| compound | space group | case | method | remark | result | experiment |
|---|---|---|---|---|---|---|
| TiPdB | P-3m1, trigonal | - | MACE-MPA-0 (machine-learned potential) | - | atomic volume 12.3 Å³ per atom | - |
| CaF2-type NiSi2 | - | - | MACE-MPA-0 (machine-learned potential) | without LO-TO splitting | top zone-centre optical mode 269 cm-1 | - |
| MnO | Cmc2_1, orthorhombic | - | PBEsol+U | - | maximum site-projected spin moment 4.424 μB | MnO (Fm-3m): ordered moment = 4.892 μB (for Mn, bulk) |
| Pb2HgSnTe4 | P4mm | - | LDA | - | ΔE_f -0.25 eV/atom | - |
| Ir3Rh | Pm-3m, cubic | - | HSE12s | doubtful | average v_F 6.264 10⁵ m/s | - |
| InGe2NbO8 | I-4m2, tetragonal | - | r²SCAN | - | density 5.824 g/cm3; nearest-neighbor distance averaged over all atoms 1.803 Å; unit-cell parameter a 6.615 Å; unit-cell parameter c 6.268 Å; ⟨d_NN⟩ (In site, 8-fold coordination) 2.254 Å | - |
| Rh3P3I5Br | P31m, trigonal | - | r2SCAN+D3(BJ)-ATM+SOC | - | calculated energy band gap 0.00 eV | - |
| HfSnSe3Te | P3m1, trigonal | - | rVV10 | - | C33 37.50 GPa; C44 8.72 GPa; Poisson's ratio from the Hill-averaged bulk and shear moduli 0.276 | - |
| RbMgAs3O6 | R3, rhombohedral | - | PBEsol | - | θ_D from the mean sound velocity 236.6 K | - |
| GaNbO4 | F-43m, cubic | - | MACE-MPA-0 (machine-learned potential) | - | ΔE_f -2.39 eV/atom | - |
| Y2Ru4Ge2AsP | Amm2 | - | PBEsol | doubtful: it relaxed to a cell whose proportions differ from the given one's by over 8% | atomic volume 16.7 Å³ per atom | - |
| CrCu3 | Pm-3m, cubic | - | PBEsol | - | calculated energy band gap 0.00 eV | - |
| LiHgBr3 | C2/m | -1% biaxial strain in the (001) plane | HSE06+D3(BJ) | without LO-TO splitting | top zone-centre optical mode 295 cm-1 | - |
| Mg2ZnO3 | P4_2/mmc, tetragonal | - | r²SCAN | - | ΔE_f -2.41 eV/atom | - |
| NbMoNi4Si6 | Pm, monoclinic | - | HSE06 | - | density of states within about 0.4 eV of the Fermi energy 0.237 states/eV per atom | - |
| Pd3FeAg2 | P4/mmm, tetragonal | - | HSEsol | without LO-TO splitting | top zone-centre optical mode 247 cm-1 | - |